DFT results

With GGA-PBEsol, we obtain for the rearranged defect that replaces one Zr with B in ZrSi2 (Cmcm) (remark: not checked against measurements) a formation energy relative to that of B's most stable site (extreme Zr-rich limit, where a native defect costs no energy) of 5.12 eV, a formation energy relative to that of B's most stable site (extreme Si-rich limit, where a native defect costs no energy) of 0.00 eV and a formation energy relative to that of B's most stable site (chemical potentials midway between their two extremes) of 2.38 eV. Calculations on one extra B atom in cubic cobalt disilicide (Fm$\bar{3}$m, cubic) (on a Co site, having kicked out the Co atom) with RPBE (remark: not checked against measurements; probably only metastable against splitting into two defects) yield a formation energy relative to that of B's most stable site (extreme Co-rich limit, where a native defect costs no energy) of 0.51 eV, a formation energy relative to that of B's most stable site (extreme Si-rich limit, where a native defect costs no energy) of 1.42 eV and a formation energy relative to that of B's most stable site (chemical potentials midway between their two extremes) of 0.96 eV.